Simulation summary

According to r2SCAN+rVV10, Zr(NMe2)4 adsorbed on α-quartz SiO2(0001) with 9.7 geminal silanols per nm² (coverage 0.70 per nm², reacted: ZrC8H25N4 (with H from the surface, on O)) (remark: this method missed its lab check; other products may be lower) has a reactive chemisorption energy, gas-phase reference (negative = exothermic) of -2.19 eV.